Calculated properties

compound  space group  system  functional  remark  result
ferroelectric LiNbO3  R3c  -  GLLB-SC  doubtful  m_h* (harmonic average over directions) 2.296 m_e
Br4ClCs2ISn2  P4/mmm, #123  2 + 2 superlattice  GGA-PBEsol  doubtful: the gap is so narrow that the bands may be inverted  conduction-band effective mass 0.08 m_e